Computed values

According to HSE06, Bi2GeO5 (No. 36) has an assured HSE06 electron DOS effective mass of 0.68 m_0 and a minimum direct CB1–CB2 splitting near the CBM (HSE06, up to 5 eV) of 0.59 eV.